Computed values

H-covered Si(001)-2×1, reaction SiH3CH3(g) + H* → SiH2CH3* + H2(g) (exchange with a surface group; the two bonds swap partners) at a surface Ge atom next to Si, 2.36 nm² cell by HSE06-D3(BJ)//r2SCAN+rVV10 with a CCSD(T) cluster correction (remark: not checked against measurements) => activation barrier (from the adsorbed state) 2.40 eV, transition-state energy (relative to the separated reactants) 2.08 eV, overall barrier (largest rise from any state to a later one, desorption included) 2.40 eV
Si(100)-(2×1), with one H on each dimer atom, etch step (*Si)2(*SiH)SiF + HF(g) + H2O(g) → (*Si)(*SiH)SiF2 + *SiH + H2O(g) (HF breaking the Si-Si back bond, with H2O as the proton's relay), 1.18 nm² cell by r2SCAN+rVV10 (remark: this method missed its lab check on barriers; a higher saddle may lie on the way; the saddle covers only a later part of the step) => activation barrier (from the adsorbed state) 1.23 eV, transition-state energy (relative to the separated reactants) 0.31 eV
model SiOCH: methylated a-SiO$_2$, 2.8 Si-CH$_3$ nm⁻², 1.4 OH nm⁻², reaction Mo(CO)6 → Mo(CO)5* + CO, supercell area of 1.45 nm² by r2SCAN+rVV10 (remark: this method missed its lab check on barriers; one patch of a glass that a learned potential made; the slab may have a lower form) => activation barrier (from the adsorbed state) 1.38 eV, transition-state energy (relative to the separated reactants) 0.78 eV
bare TiN(100) slab, reaction [C2H3O2]* + Ru(EtCp)(dmpd) → dmpd* + [C2H3O2]Ru(EtCp)* (Ru(EtCp)(dmpd) = (2,4-dimethylpentadienyl)(ethylcyclopentadienyl)ruthenium) at a full inhibitor layer of acetic acid (bound by AcOH → C2H3O2* + ½ H2; 5.6 per nm²), supercell area of 1.78 nm² by r2SCAN+rVV10 (remark: not checked against measurements; from a constrained structure, not a true saddle; its electronic state is in doubt) => activation barrier (from the adsorbed state) 5.66 eV
amorphous Si3N4 with 4.3 NH2 and 4.3 NH per nm², reaction Co(CO)3(NO) → Co(CO)2(NO)* + CO, 1.16 nm² cell by optB88-vdW//r2SCAN+rVV10 (remark: r2SCAN+rVV10 missed its lab check on barriers; its edge-sharing tetrahedra may be unusually reactive; one patch of a glass that a learned potential made; the adsorbed and transition states count from slightly different forms of the surface; the slab has a lower form) => activation barrier (from the adsorbed state) 1.00 eV
hydroxylated (110) face of rutile SnO$_2$ with 4.7 terminal OH and 4.7 bridging OH per nm², reaction O-H* + O-Sn(NMe2)3* → (O)2Sn(NMe2)2* + HNMe2 (later ligand exchange; following O-H* + Sn(NMe2)4 → O-Sn(NMe2)3* + HNMe2; the grafted Sn is bonded to one O and one OH of the surface), surface supercell of 1.29 nm² by rev-vdW-DF2//r2SCAN+rVV10 (remark: r2SCAN+rVV10 missed its lab check on barriers; a lower path may exist; sensitive to the slab's thickness) => activation barrier 0.33 eV
clean a-HfO$_2$ surface, reaction aniline → NHPh* + H* (by N-H scission), supercell area of 1.19 nm² by HSE06-D3(BJ)//r2SCAN+rVV10 (remark: r2SCAN+rVV10 missed its lab check on barriers; one patch of a glass that a learned potential made) => activation barrier (from the adsorbed state) 0.66 eV, transition-state energy (relative to the separated reactants) -1.64 eV
Ge(100)-(2×1), with one Cl on each dimer atom, etch step (*Ge)2GeCl2 → the surface without it + GeCl2(g) (GeCl2 leaving; once the site has reacted with 1 Cl2), 1.28 nm² cell by HSE06-D3(BJ)//r2SCAN+rVV10 (remark: r2SCAN+rVV10 missed its lab check on barriers; a lower path may exist; includes the strain of a crowded layer) => activation barrier 0.88 eV, reverse barrier (from the adsorbed products) 0.16 eV, overall barrier (largest rise from any state to a later one, desorption included) 1.18 eV
bare α-Al2O3(0001), etch step *OH + *OH → *O + H2O(g) (H2O forming from OH and a neighbouring OH; once the site has reacted with 2 HF), 1.37 nm² cell by RPBE//r2SCAN+rVV10 (remark: not checked against measurements; the initial surface may have a lower form) => activation barrier 1.15 eV, reverse barrier (from the adsorbed products) 0.04 eV
H-covered Si(001)-2×1, with one Sb atom just under the site, reaction H* + H* → H2(g) (recombinative desorption) at the two atoms of one dimer (Si-H and Si-H), 2.36 nm² cell by r2SCAN+rVV10 (remark: this method missed its lab check on barriers; its electronic state is in doubt) => activation barrier 2.25 eV, reverse barrier (from the adsorbed products) 1.04 eV
clean β-Ga$_2$O$_3$(010) surface, ligand transfer O* + MoF6 → O-MoF5* + F*, which hands F to a top Ga atom (originally bonded to 3 O), cell area 1.37 nm² by HSE06-D3(BJ)//r2SCAN+rVV10 (remark: not checked against measurements; a surface atom is also pulled from its site; the surface is metastable, as it has a lower form) => activation barrier (from the adsorbed state) 0.77 eV
H-terminated 4H-SiC(0001) (one H per surface Si atom), etch step (*C)3SiH + CH3(g) → (*C)3Si• + CH4(g) (CH3• taking H), in-plane cell area of 0.98 nm² by rev-vdW-DF2//r2SCAN+rVV10 (remark: r2SCAN+rVV10 missed its lab check on barriers; on the hexagonally stacked one of this polytype's two terraces; semilocal DFT tends to lower or remove radicals' barriers) => activation barrier (from the adsorbed state) 0.04 eV, transition-state energy (relative to the separated reactants) -0.07 eV, reverse barrier (from the adsorbed products) 0.90 eV, overall barrier (largest rise from any state to a later one, desorption included) 0.11 eV
bare W(110), reaction Hf(NEtMe)4 → C12H31HfN4* + H* (by C-H scission; Hf(NEtMe)4 = tetrakis(ethylmethylamido)hafnium), 1.13 nm² cell by optB88-vdW//r2SCAN+rVV10 (remark: r2SCAN+rVV10 missed its lab check on barriers; crowded by its periodic images) => activation barrier (from the adsorbed state) 0.48 eV, transition-state energy (relative to the separated reactants) -2.72 eV
clean Cu(111) surface, reaction OctPO3H2 → C8H18O3P* + H* (by O-H scission; OctPO3H2 = octylphosphonic acid), supercell area of 1.48 nm² by r2SCAN+rVV10 (remark: this method missed its lab check on barriers; crowded by its periodic images) => activation barrier (from the adsorbed state) 0.64 eV, transition-state energy (relative to the separated reactants) -1.22 eV
amorphous SiBCN with 8% H (modelled as Si28B24N54C8H10), reaction B-N + NH3 → B-NH2 + H-N of one molecule with one B-N bond, at one 1.58 Å bond picked as typical, with the attacked B bonded to 3 N, and the leaving N to 3 B and 1 Si at angles of 103°, 106° and 136° to the bond by r2SCAN+rVV10 (remark: barely checked against measurements; the glass is a bond-switching model; other bonds change too; this glass's gap and easiest reactions may be those of defects; probably about 0.2 eV too low, to judge by coupled cluster on molecules; includes the molecule's move from another atom, where it may react more easily) => activation barrier (from the molecule's lowest state beside the bond) 2.14 eV